{"formula": "ZrF4 in the amorphous phase", "case": "reaction ZrI3* + F* → Zr vacancy + ZrFI3(g) at a top Zr atom (originally bonded to 6 F), simulation cell with a 1.39 nm² cross-section parallel to the surface", "xc": "ωB97M-V//r2SCAN+rVV10", "remark": "not checked against measurements; one site of one small amorphous model", "E_des of the etch product [eV]": 2.04}